Crystal  Space group  System  Functional  Remark  Result
(100)-oriented tetragonal Ag2PtY surface  I4/mmm, No. 139  thickness t = 6.0 Å  r2SCAN+SOC  -  electronic density of states near the Fermi level (within about 0.2 eV) 0.545 states/eV per atom
hexagonal Zr4C2TeSe  P-6m2, No. 187  -  HSE06  -  electronic density of states near the Fermi level (within about 0.2 eV) 0.179 states/eV per atom
tetragonal AuCo2Zr2  P4/mbm, No. 127  -  PBEsol+SOC  -  electronic density of states near the Fermi level (within about 0.2 eV) 0.950 states/eV per atom
LaMn6Sn4Ge2  P6/mmm  (10-11) surface, 8.1 Å film  r2SCAN  -  electronic density of states near the Fermi level (within about 0.2 eV) 0.517 states/eV per atom; electron spin polarization in an energy window around EF -29.04 %; largest atomic spin magnetic moment 4.220 μ_B
rhombohedral Mo5Ta2  R-3m, No. 166  -  v2-sregTM  -  electronic density of states near the Fermi level (within about 0.2 eV) 0.449 states/eV per atom
In4AuRh  -  (101) slab, thickness ≈ 7 Å, indexed as {111} in the underlying cubic cell  HSE06  doubtful  electronic density of states near the Fermi level (within about 0.2 eV) 0.396 states/eV per atom
(110)-oriented tetragonal Al5CoIr4 surface  P4/mmm, No. 123  thickness t = 8.4 Å  BEEF-vdW  -  electronic density of states near the Fermi level (within about 0.2 eV) 0.467 states/eV per atom; electron spin polarization in an energy window around EF -11.09 %
(010)-oriented orthorhombic La3PAs2 surface  Immm, No. 71  thickness t = 12.1 Å  PBEsol  -  electronic density of states near the Fermi level (within about 0.2 eV) 0.053 states/eV per atom